Calculated properties

Compound	Space group	Theory	Remark	Result
Li3S6UV2	#12	DFT-r2SCAN	-	electron mass (at 4° from a) 2.8 m_e; electron mass (along b) 3.5 m_e; electron mass (at 4° from the normal to the ab plane) 5.1 m_e
HfIr2Ni	#123	DFT-r2SCAN	-	mean interband ε2 from 800 to 2500 nm 37
Cu4Sc3Si2	#189	DFT-r2SCAN	metallic, and in good metals electrons carry most of the heat	electronic thermal conductivity by Wiedemann Franz at 300 K 35 W/(m K); bulk over shear modulus 1.77; longitudinal sound speed 6.23 km/s; transverse sound speed 3.54 km/s; mean sound speed 3.93 km/s; Debye temperature 470 K; minimum lattice thermal conductivity 1.2 W/(m K)
As2Rh3Sr3	#62	DFT-r2SCAN	-	formation energy -0.8 eV/atom